DFT results

Tersoff (force field) run on Si₂C₃ [R3m] (remark: doubtful: it relaxed to a cell whose proportions differ from the given one's by over 8%) finished: volume per atom = 10.0 Å3/atom